monoclinic HfO2, Hf-site Mo, charge +1, spin 1/2, about C1 symmetry, nucleus: Mo with 7 O at 1.89 to 2.26 Å, part of the defect and with the most spin by DD-PBE0 on HSE06 geometries (remark: not checked against measurements) → quadrupole coupling constant e²qQ/h of ⁹⁵Mo 10.5 MHz